Calculated properties

crystal  symmetry  case  theory  remark  result
RuCp2 adsorbed on α-quartz SiO2(10-10) with 7.6 vicinal silanols per nm²  -  coverage 0.76 per nm², intact  r2SCAN+rVV10  this method missed its lab check  ΔE$_{ads}$ (negative means binding) -0.62 eV
bare TiN(100)  -  one impact of a neutral 25 eV Xe atom, incident along the normal, on a line that passes 1.08 Å from N at the top and 1.12 Å from Ti 0.2 Å below the top, slab at 0 K, depths below the host's highest atom, negative above it  r2SCAN molecular dynamics  one trajectory, not a mean  projectile kinetic energy at 1.3 fs 25.04 eV; projectile kinetic energy at 11.6 fs 25.05 eV; projectile kinetic energy at 22.3 fs 24.93 eV; projectile kinetic energy at 33.1 fs 23.93 eV; projectile kinetic energy at 44.4 fs 19.19 eV; projectile kinetic energy at 55 fs 10.19 eV
(0001) face of hexagonal-phase La$_2$O$_3$ after hydroxylation, with OH at an areal density of 10.0 nm⁻²  -  surface O atom (bonded to 2 La, and to Si of the adsorbate; accepting an H bond from O; level with the adsorbate-free surface's top heavy atom) beside the adsorbed product of the step O-H* + SiH3(NiPr2) → O-SiH3* + HNiPr2, coverage 0.83 per nm²  r2SCAN ΔSCF on r2SCAN+rVV10 geometries  its lab check passed, but had no case like this; one of several forms of this termination; the surface is metastable, as it has a lower form; the product may have lower forms; a little less sure, as it converged slowly  E$_B$(O 1s) (adsorbate-free surface E$_{vac}$ = 0, calibrated to one experimental line) 534.19 eV
SrTiO$_3$-based perovskite alloy with 1 Ba on the Sr sublattice and 1 Zr on the Ti sublattice per 8 formula units  -  one quasi-random cell, stress-free, space group R3, pseudocubic axes a ≤ b ≤ c, single domain at 0 K and fixed strain  r2SCAN+rVV10 with PBEsol's Born charges and ε∞  this method missed its lab check; the cell is polar, so this may be a frozen ferroelectric's response; omits the quantum motion that keeps real SrTiO3 non-polar  isotropic average of the static dielectric tensor 90.2; ε$_s$ along a 90.2; static permittivity ε$_b$ 90.2; c-axis static dielectric constant 90.2
Ti on Si sites at the (211) twin boundary in C11b MoSi$_2$  -  one solute atom per 0.85 nm²  RPBE  not checked against measurements  energy of the solute at its most stable segregation site minus that on a substitutional site in bulk MoSi$_2$ -2.04 eV
gaseous Mg(NHMe)(NEtMe)  -  name: (ethylmethylamido)(methylamido)magnesium  binary-encounter-Bethe (BEB) theory on G0W0 levels//ωB97X-D3(BJ)  this method missed its lab check  maximum total ionisation cross section by electron impact 20.8 Å²
Ir-substituting Ta at the [001] symmetric tilt Σ5 (310) grain boundary in CsCl-type IrAl  -  substituting for Ir 2.1 Å from the boundary plane, one solute atom per 0.85 nm²  r²SCAN  not checked against measurements  segregation energy E$_{seg}$ (zero: solute substituting in bulk IrAl, negative: bound) -0.51 eV
amorphous Ga-Zn oxide (Ga:Zn = 1:5)  -  Zn atom (neighbours O at 1.86 and 1.92 Å; H at 1.67 and 2.10 Å; nearest metal Zn at 2.82 Å; 1.59 Å from the defect) at an O vacancy holding two H (charge 0; as two H on metals; the missing O was bonded to 1 Ga and 3 Zn; nearest metals Zn at 1.6 Å, Ga at 2.0 Å, Zn at 2.2 Å, Zn at 2.3 Å and Ga at 3.3 Å)  r²SCAN  such values missed their lab check; a learned potential made the glass  C_Q (e²qQ/h) of ⁶⁷Zn 45.0 MHz; asymmetry parameter η of the electric field gradient tensor 0.52
product-side complex along the gas-phase abstraction path from Nb(CH$_3$)$_3$Cl$_2$ + OH to Nb(CH$_2$)(CH$_3$)$_2$Cl$_2$ + H$_2$O  -  doublet  PW6B95-D3(BJ)//ωB97X-D3(BJ)  not checked against measurements  298 K enthalpy referenced to the isolated reactants -97.6 kJ/mol
ordered Hf$_{0.5}$Zr$_{0.5}$O$_2$  Pc  pair made of a Ga substitutional on Hf and a W substitutional on Hf (GaHf–WHf), polar orthorhombic phase, Hf and Zr in alternate (001) planes, charge -1, spin 1, about C1 symmetry, nucleus: O with 1 W at 1.99 Å and 2 Zr at 2.03 to 2.14 Å, 1.99 Å from the atom with the most spin  r2SCAN on HSE06 geometries  in a test radical the isotropic part was over 25% off the all-electron value  Fermi contact hyperfine coupling a$_{iso}$ of ¹⁷O -1.96 MHz; ¹⁷O anisotropic hfi parameter (A∥ − a)/2 2.40 MHz
non-crystalline In–Ga–Zn oxide with [In]:[Ga]:[Zn] = 2:1:1  -  O atom (bonded to 3 In; 3.44 Å from the defect) at an O vacancy with one H 2.3 Å away (charge -1; as H on metal; the missing O was bonded to 1 In, 1 Ga and 1 Zn; the metals nearest to the vacant site are Ga at 1.6 Å, In at 1.8 Å, Zn at 2.6 Å, Zn at 2.9 Å and Ga at 3.4 Å)  LAK on r2SCAN geometries  such values missed their lab check; a learned potential made the glass; metals trap two of the electrons, and in HSE06 such forms are almost never as stable as charge +1  electric quadrupole coupling constant C_Q of the O-17 nucleus 3.52 MHz
B diffusion along the coincidence interface of Cu(111) with N-terminated WC-type TaN(0001)  -  matched at 4:3 surface cells, rotated by 30°, TaN strained by -0.6% and -0.6%  r²SCAN  this method missed its lab check; an idealized interface  relative energy of substitutional B, referenced to the most stable B state there 0.00 eV; relative energy of interstitial B, referenced to the most stable B state there 0.26 eV